First-principles data

Q: What does r²SCAN give for B4P2BiSb (P-4m2)?
A: The heat of formation is 0.21 eV per atom.

Task: estimate the r²SCAN result for YZr2Al (P4/mmm) (on the lattice of ScZr2Al).
Answer: ⟨dNN⟩ 3.095 Å and mean distance between the yttrium site and the 12 closest atoms 3.096 Å

Q: What does BEEF-vdW give for cubic Laves phase TaCr2?
A: The electronic DOS in a window of about ±0.2 eV centered on the Fermi energy is 1.041 states/eV per atom.

Task: estimate the GFN1-xTB (tight binding) result for GaAl3P3Sb (Cm) (-2% uniaxial strain along [010]).
Answer: minimum optical phonon frequency ω_min at the Γ point (imaginary modes negative) 25.94 1/cm

Q: What does r²SCAN give for Na2LaYTe4 (P2/m)?
A: The heat of formation is -1.63 eV per atom.

Q: What does HSE give for Al2BPAs2 (P3m1) (at 9 GPa)?
A: The calculated electronic band gap is 1.14 eV.

Task: estimate the LDA result for Sn3InO (Pm-3m) (-2% biaxial strain in the (001) plane) (remark: doubtful).
Answer: elastic strain energy 7.859 meV per atom

Task: estimate the BEEF-vdW result for KBrF2 (P6_3/mmc) (on the lattice of RbBrF2).
Answer: calculated minimum vertical band gap 2.526 eV